Calculated properties

- amorphous In-Ga-Zn-O (In:Ga:Zn = 3:1:2), O atom (bonded to 2 In and 1 Ga; 3.32 Å from the defect) at interstitial H (charge +1; as a hydroxyl; nearest metals Zn at 2.4 Å, In at 2.5 Å, Ga at 2.6 Å, Ga at 2.9 Å and In at 2.9 Å): DFT (r2SCAN) (remark: not checked against measurements; a learned potential made the glass; includes a lasting rearrangement of the glass; without the cell's charged background, about 0.2 eV higher per unit of positive charge; with the core hole its sign may differ) initial-state chemical shift of the O 1s binding energy from its mean in the defect-free film -0.23 eV, ΔE_B(O 1s, initial state) with respect to the same site in the defect-free cell 0.01 eV
- CHNH* → CH* + NH* on Si/Ti-terminated Ti5Si3(0001): rev-vdW-DF2 (remark: the program warned about an electronic state) transition-state C–N bond length for the bond being broken 2.09 Å, imaginary frequency of the transition state (magnitude, rigid slab) 305 cm-1, q_ads(TS), net Bader charge -2.01 e, ZPE correction to the forward barrier -0.11 eV
- Ti on W's site beside O on Se's site in free-standing monolayer 2H-WSe2: hybrid DFT (HSE06) (remark: the spin is unsure; may be a broken-symmetry spin state; such sites, shapes and spins missed their lab check) M_tot (spin only, q = 0) 0.0 μB
- an isolated pair of neutral Be and Tc atoms, lowest electronic state found, relative to the separate atoms: scalar-relativistic LDA (remark: not checked against measurements) pair interaction energy at an interatomic distance of 0.8 Å 77.89 eV, pair interaction energy at an interatomic distance of 0.9 Å 46.24 eV, pair interaction energy at an interatomic distance of 1 Å 27.38 eV, pair interaction energy at an interatomic distance of 1.1 Å 16.35 eV, pair interaction energy at an interatomic distance of 1.2 Å 9.252 eV, pair interaction energy at an interatomic distance of 1.3 Å 5.011 eV